Calculated properties

Q: What does rev-vdW-DF2 give for a bilayer of BiTeCl (Te-Bi-Cl from the bottom) in AbC BaC stacking (stacking sequence read from the bottom up, capital letters denote anions) (remark: not checked against measurements; sensitive to the choice of valence shells)?
A: The relative stacking energy (AbC AcB set to zero) is -6.34 meV per unit cell and the perpendicular distance between facing atomic planes of neighbouring layers is 2.959 Å.

Q: What does r2SCAN+rVV10 give for an antiparallel bilayer of CdI2-type PbCl2 with its upper layer shifted 1/6 of the cell's long diagonal from AbC CbA stacking (sites lettered from the bottom, anions in capitals, AbC AcB is at 1/3) (remark: not checked against measurements)?
A: The relative stacking energy (AbC AcB set to zero) is 69.37 meV per unit cell, the perpendicular distance between facing atomic planes of neighbouring layers is 3.343 Å and the electrostatic potential step Δφ across the slab (vacuum above minus below) is -11.2 mV.

Q: What does HSE06-D3(BJ) on r2SCAN+rVV10 geometries give for antiparallel-stacked bilayer MgBr₂ (AbC CbA) (stacking sequence read from the bottom up, capital letters denote anions) (remark: not checked against measurements; sensitive to the layer spacing, which this method didn't relax)?
A: The relative stacking energy (AbC AcB set to zero) is 67.19 meV per unit cell.

Q: What does r2SCAN+rVV10 give for a vertically stacked bilayer of SnSSe over PtSe₂ (SnSSe ordered S-Sn-Se from below) in AbC CbA stacking (stacking listed bottom to top, anions in uppercase, layers strained to a common in-plane lattice constant) (remark: not checked against measurements)?
A: The relative stacking energy (AbC AcB set to zero) is 74.64 meV per unit cell, the perpendicular distance between facing atomic planes of neighbouring layers is 3.770 Å and the electrostatic potential step Δφ across the slab (vacuum above minus below) is 338.7 mV.